Al2PCl2Br (space group P2/m, monoclinic) / PET-OMat-S+D3(BJ) (machine-learned potential) / volume 26.2 Å^3/atom
Rb2Y2S3O (space group Pm, monoclinic) / MS2 / volume 25.2 Å^3/atom